formula  space group  case  method  remark  solute–vacancy binding energy (positive = attractive) [eV]
HfN  Fm-3m  In migration by the vacancy mechanism, on N's site, paired with a vacancy of N  PBEsol on r²SCAN geometries  not checked against measurements  0.31
Ni-Al compound Ni2Al3  P-3m1  Re diffusing by the vacancy mechanism, replacing nickel, with a nickel-site vacancy as its partner  RPBE on r²SCAN geometries  not checked against measurements  0.26
niobium silicide (NbSi2)  P6222  Ti diffusing by the vacancy mechanism, replacing niobium, with a niobium-site vacancy as its partner  r²SCAN  not checked against measurements  0.04
TiSi2  Cmcm  In migration by the vacancy mechanism, on Si's site, paired with a vacancy of Si, axes a < c < b  r²SCAN  not checked against measurements  0.09
Ti-Al compound TiAl3  I4/mmm  Mo diffusing by the vacancy mechanism, starting from Mo_Al + V_Al, lowest-energy pair with Mo moved to the Ti site  r²SCAN  not checked against measurements; a lower, disordered structure isn't counted; the host rearranges differently round the pair and the lone vacancy  0.85
titanium aluminum carbide (Ti2AlC)  P63/mmc  Ga diffusing by the vacancy mechanism, replacing aluminum, with an aluminum-site vacancy as its partner  RPBE on r²SCAN geometries  not checked against measurements  0.07
tungsten silicide (WSi2)  I4/mmm  Ir diffusing by the vacancy mechanism, starting from Ir_Si + V_Si, lowest-energy pair with Ir moved to the W site  r²SCAN  not checked against measurements; may not be converged with the cell's size; the host rearranges differently round the pair and the lone vacancy  0.93
niobium nitride (Nb2N)  P-31m  Ir diffusing by the vacancy mechanism, replacing niobium, with a niobium-site vacancy as its partner  RPBE on r²SCAN geometries  not checked against measurements  0.50
Mo-Al compound Mo3Al  Pm-3n  Cr diffusing by the vacancy mechanism, replacing molybdenum, with a molybdenum-site vacancy as its partner  RPBE on r²SCAN geometries  not checked against measurements  0.05
molybdenum carbide (Mo2C)  Pbcn  Ir diffusing by the vacancy mechanism, Mo-site substitution plus Mo vacancy, a < c < b cell convention  r²SCAN  not checked against measurements  0.49
NbC  Fm-3m  Ir migration by the vacancy mechanism, on C's site, paired with a vacancy of C  r²SCAN  not checked against measurements  0.00
Nb-Al compound NbAl3  I4/mmm  Cd diffusing by the vacancy mechanism, replacing aluminum, with an aluminum-site vacancy as its partner  PBEsol on r²SCAN geometries  not checked against measurements  -0.07
zirconium carbide (ZrC)  Fm-3m  Fe diffusing by the vacancy mechanism, replacing carbon, with a carbon-site vacancy as its partner  optB86b-vdW on r²SCAN geometries  not checked against measurements  0.29
rhodium silicide (RhSi)  Pnma  Cu diffusing by the vacancy mechanism, replacing silicon, paired with a silicon vacancy, b the shortest and c the longest axis  RPBE on r²SCAN geometries  not checked against measurements  0.19
cobalt silicide (CoSi2)  Fm-3m  Ga diffusing by the vacancy mechanism, replacing silicon, with a silicon-site vacancy as its partner  optB86b-vdW on r²SCAN geometries  not checked against measurements; a structure wasn't relaxed in its final electronic state  0.09
titanium nitride (TiN)  Fm-3m  Sb diffusing by the vacancy mechanism, replacing titanium, with a titanium-site vacancy as its partner  r²SCAN  not checked against measurements  0.37
Ti2CN  I41/amd  Y diffusing by the vacancy mechanism, alloy with ordered site occupancy, diffusing atom at a Ti lattice site, forming a pair with a missing Ti atom  PBEsol on r²SCAN geometries  not checked against measurements  0.09
Rh-Al compound RhAl  Pm-3m  Zn diffusing by the vacancy mechanism, replacing aluminum, with an aluminum-site vacancy as its partner  PBEsol on r²SCAN geometries  not checked against measurements  -0.08
titanium silicide (TiSi)  Pnma  Au diffusing by the vacancy mechanism, on the Ti site, paired with a V_Ti, axes b < c < a  r²SCAN  not checked against measurements  0.58
NbN  P-6m2  Sc migration by the vacancy mechanism, on Nb's site, paired with a vacancy of Nb  PBEsol on r²SCAN geometries  not checked against measurements  0.47
RuSi  Pm-3m  Ge migration by the vacancy mechanism, on Ru's site, paired with a vacancy of Ru  r²SCAN  not checked against measurements; may not be converged with the cell's size  0.37
nickel silicide (Ni3Si)  Pm-3m  La diffusing by the vacancy mechanism, replacing nickel, with a nickel-site vacancy as its partner  r²SCAN  not checked against measurements; the host rearranges differently round the pair and the lone vacancy; in the lowest pair an atom of Si has filled the Ni vacancy and left its own site empty  2.56
Sc-Al compound ScAl  Pm-3m  Pd diffusing by the vacancy mechanism, replacing scandium, with a scandium-site vacancy as its partner  RPBE on r²SCAN geometries  not checked against measurements; may not be converged with the cell's size  0.08
ZrB2  P6/mmm  Fe migration by the vacancy mechanism, on Zr's site, paired with a vacancy of Zr  PBEsol on r²SCAN geometries  not checked against measurements; may not be converged with the cell's size  0.05
tungsten carbide (W2C)  P-31m  Hf diffusing by the vacancy mechanism, replacing tungsten, with a tungsten-site vacancy as its partner  RPBE on r²SCAN geometries  not checked against measurements  0.09
vanadium nitride (VN)  P-6m2  Rh diffusing by the vacancy mechanism, replacing nitrogen, with a nitrogen-site vacancy as its partner  r²SCAN  not checked against measurements; may not be converged with the cell's size; the host rearranges differently round the pair and the lone vacancy  1.41
molybdenum phosphide (MoP)  P-6m2  Na diffusing by the vacancy mechanism, replacing molybdenum, with a molybdenum-site vacancy as its partner  r²SCAN  not checked against measurements; a structure wasn't relaxed in its final electronic state  0.21
Ir-Al compound IrAl  Pm-3m  Re diffusing by the vacancy mechanism, replacing aluminum, with an aluminum-site vacancy as its partner  optB86b-vdW on r²SCAN geometries  not checked against measurements  0.15
Ru-Al compound RuAl  Pm-3m  Au diffusing by the vacancy mechanism, starting from Au_Al + V_Al, lowest-energy pair with Au moved to the Ru site  RPBE on r²SCAN geometries  not checked against measurements; a structure wasn't relaxed in its final electronic state; the lowest pair isn't fully relaxed; a lower, disordered structure isn't counted; the vacancy wasn't relaxed in its final electronic state  0.45
AuAl2  Fm-3m  Sn migration by the vacancy mechanism, on Al's site, paired with a vacancy of Al  RPBE on r²SCAN geometries  not checked against measurements  0.36
OsAl  Pm-3m  Mn migration by the vacancy mechanism, on Al's site, paired with a vacancy of Al  r²SCAN  not checked against measurements; in the lowest pair an atom of Os has filled the Al vacancy and left its own site empty  0.00
Ru-Al compound Ru2Al3  I4/mmm  Sb diffusing by the vacancy mechanism, replacing aluminum, with an aluminum-site vacancy as its partner  r²SCAN  not checked against measurements  0.72